DFT-HSE06 predicts that As vacancy close to the GaAs(110)/HfO2 interface (3.1 Å into the GaAs from interface 1, the upper (110) face of GaAs against HfO2, at a site bonded to 4 Ga) (remark: one site in one model; the defect moves or rebonds away from this site) has an integrated spin density in charge state -2 of 1 Bohr magnetons, a R_min(Ga-Ga) across the vacancy (charge -2) of 2.88 Å and a Hirshfeld spin moment of the Ga atom carrying the most spin, charge state -2 of 0.20 Bohr magnetons.
DFT-HSE06 predicts that an O vacancy with added N near the interface of amorphous HfO2 on amorphous SiO2 (2.0 Å into the amorphous HfO2 from interface 1) (remark: one site in one model) has an integrated spin density in charge state +2 of 1 Bohr magnetons, a nearest-neighbour distance of the N atom (N–O), q = +2 of 1.378 Å, an IAO partial charge on N (charge state +2) of -0.34 e and a Hirshfeld spin moment of the N atom carrying the most spin, charge state +2 of 0.65 Bohr magnetons.
DFT-HSE06 gives N on O's site near the interface of SiO2 on Si(001) (0.5 Å into the amorphous SiO2 from interface 2, at a site bonded to 2 Si) (remark: one site in one model) an integrated spin density in charge state +1 of 0.00 Bohr magnetons, a nearest-neighbour distance of the N atom (N–Si), q = +1 of 1.791 Å and an IAO partial charge on N (charge state +1) of -1.05 e.
DFT-r2SCAN predicts that an extra Ir atom in amorphous SiOₓ with x = 1.5 (charge +2, mean over cells' lowest sites) (remark: the glass is a bond-switching model) has a net spin moment of 1 Bohr magnetons.
DFT-HSE06 gives a Si dangling bond (backed by two C and one O) with added H near the interface of SiO2 on 3C-SiC(001) (0.8 Å into the 3C-SiC from interface 2) (remark: one site in one model) an integrated spin density in charge state 0 of 0.00 Bohr magnetons.
DFT-HSE06 predicts that C on O's site with added H near the interface of amorphous Al2O3 on β-Ga2O3(-201) (0.8 Å into the β-Ga2O3 from interface 1) (remark: one site in one model; the passivant doesn't stay bonded at the defect) has an integrated spin density in charge state +1 of 0.00 Bohr magnetons.
DFT-HSE06 predicts that an O vacancy with added Cl near the interface of SiO2 on the polar faces of GaN (0.7 Å into the amorphous SiO2 from interface 1, the Ga face, (0001), of GaN against SiO2) (remark: one site in one model) has an integrated spin density in charge state +1 of 0.00 Bohr magnetons, a nearest-neighbour distance of the Cl atom (Cl–Si), q = +1 of 2.200 Å and an IAO partial charge on Cl (charge state +1) of -0.14 e.
DFT-HSE06 predicts that a •N≡Ga2Al dangling bond with an added F, near the interface of Si3N4 on polar-face Al0.25Ga0.75N (1.0 Å into the Al0.25Ga0.75N from interface 2, the N face, (000-1), of Al0.25Ga0.75N against Si3N4) (remark: one site in one model; the passivant doesn't stay bonded at the defect; the defect moves or rebonds away from this site; its depth differs with its charge) has an integrated spin density in charge state -1 of 1 Bohr magnetons, a nearest-neighbour distance of the F atom (F–Si), q = -1 of 1.663 Å, an IAO partial charge on F (charge state -1) of -0.55 e and a Hirshfeld spin moment of the N atom carrying the most spin, charge state -1 of 0.64 Bohr magnetons.
DFT-HSE06 gives O interstitial near the amorphous HfO2/amorphous Al2O3 interface (0.9 Å into the amorphous HfO2 from interface 1, bonded to 1 Hf + 1 O at charge +2, bonded to 2 Al + 1 Hf at charge -2) (remark: one site in one model) an integrated spin density in charge state 0 of 0.00 Bohr magnetons, a nearest-neighbour distance of the O atom (O–O), q = 0 of 1.454 Å and an IAO partial charge on O (charge state 0) of -0.39 e.
HSE06-D3(BJ) on r²SCAN+rVV10 geometries gives an isolated B atom on free-standing pristine single-layer 1H-WSe2 (at the transition state for passing through) (remark: bonds of the sheet break open; the top is no saddle, but the path's highest minimum) a total magnetic moment of 1 Bohr magnetons and a computed gap between the highest occupied and lowest unoccupied states at Γ for a sheet supercell of 81 atoms of 0.98 eV.
DFT-HSE06 predicts that In on Al's site near the interface of Al2O3 on As-terminated In0.5Ga0.5As(001) (0.4 Å into the amorphous Al2O3 from interface 1, the upper As-terminated (001) face of In0.5Ga0.5As against Al2O3, at a site bonded to 4 O) (remark: one site in one model) has an integrated spin density in charge state -2 of 0.00 Bohr magnetons, a nearest-neighbour distance of the In atom (In–O), q = -2 of 2.187 Å and an IAO partial charge on In (charge state -2) of 0.48 e.
HSE06-D3(BJ) on r²SCAN+rVV10 geometries predicts that one F atom on free-standing graphene with a V6 pore formed by removing one hexagonal ring (where it lands) has a total magnetic moment of 1 Bohr magnetons, a max. antiparallel local moment (PAW sphere, absolute value) of 0.58 Bohr magnetons and a maximum atomic magnetic moment, absolute value integrated over the PAW sphere of 0.59 Bohr magnetons.